Computed values

interstitial H atom close to the interface between SiO2 and 4H-SiC(11-20), distance to interface 1 = 2.2 Å, in a-SiO2, CN(O) = 1 at q = +1, CN(O) = 1 at q = -1 / DFT-r2SCAN (remark: one site in one model; shallow levels aren't counted; includes a wider rearrangement of the stack; the defect moves or rebonds away from this site; the H stays a proton, with its electrons on the stack's own atoms; its depth differs with its charge) / lowest-formation-energy charge state with the Fermi level at the valence band edge of 4H-SiC 1 e / q at E_F = E_CBM (4H-SiC) -1 e
interstitial C atom close to the interface between Al2O3 and 4H-SiC(0001), 0.6 Å deep in amorphous Al2O3, counted from interface 2 (C face (000-1) of 4H-SiC), coordinated by 1 C and 1 O at charge +2, by 1 Al, 1 C and 1 O at charge -4 / DFT-HSE06 (remark: one site in one model; shallow levels aren't counted; includes a wider rearrangement of the stack) / lowest-formation-energy charge state with the Fermi level at the valence band edge of 4H-SiC 0.00 e / q at E_F = E_CBM (4H-SiC) -4 e